Calculated properties

* Hf3Zr3C2N2 [Pm], +1.6% biaxial strain in the (010) plane: r²SCAN calculated E_gap 0.0 eV